{"compound": "ScZn2Sb", "space_group": "I4/mmm", "method": "r2SCAN+SOC", "E_f [eV atom⁻¹]": -0.3}
{"compound": "IrPt4", "space_group": "I4/m", "method": "SevenNet-l3i5 (machine-learned potential)", "arithmetic mean of the Voigt and Reuss shear moduli [GPa]": 68.16, "Hill-averaged Young's modulus [GPa]": 188.7, "elastic stiffness c11 [GPa]": 349.5, "elastic stiffness c12 [GPa]": 222.9, "elastic stiffness c13 [GPa]": 243.4, "elastic stiffness c33 [GPa]": 330.3}
{"compound": "Be4SeTe3", "space_group": "P-4m2", "system": "at 6 GPa", "method": "DFT-r2SCAN", "calculated electronic band gap [eV]": 2.1}
{"compound": "Ba2SnPbO6", "space_group": "C2/m", "method": "GW (G0W0@r2SCAN)", "calculated electronic band gap [eV]": 1.3}